Computed values

crystal, system, theory, La 6s character of the added electron's orbital in the geometry-optimised anion [%], La 5d character of the added electron's orbital in the geometry-optimised anion [%], contribution from outside the free atoms' occupied shells to the extra electron's orbital in the optimised anion [%], RMS orbital radius of the additional electron in the relaxed negative ion [Å]
gaseous La(OH)3, name: trihydroxolanthanum, ωB97M-V//ωB97X-D3(BJ), 45, 14, 40, 3.7